Simulation summary

## Ti4Rh5Al (space group P4/mmm), (101) surface, 8.6 Å film
HSE results
calculated band gap: 0.00 eV

## SrV3O8 (space group C2/m), (110) surface, 4.7 Å film
HISS results
largest spin moment on one atom: 0.857 μB

## MgRh2Ni (space group I-4m2), neutral magnesium antisite on the nickel site (MgNi), supercell size: 32 atoms, reference: pure elements
WC results
remark: doubtful: it includes the strain energy of another functional's geometry
formation energy: -0.12 eV

## Au3In3Sn (space group R-3)
GGA-PBEsol results
lowest optical phonon at the zone centre (negative if imaginary): 23.41 cm⁻¹